Simulation summary

Formula; Space group; Functional; Cell volume per atom [Å³/atom]
orthorhombic B12Cr8Hf; Immm; GGA-PBE; 8.4